Calculated properties

Task: estimate the r2SCAN+rVV10 on r2SCAN geometries result for an Mo atom dissolved interstitially in amorphous Al₂SiO₅ (net charge +1, Fermi energy at midgap, cell average over ground-state sites) (remark: not checked against measurements; a learned potential made the glass).
Answer: incorporation energy with respect to bulk Mo 3.27 eV and incorporation energy relative to an isolated Mo atom -2.71 eV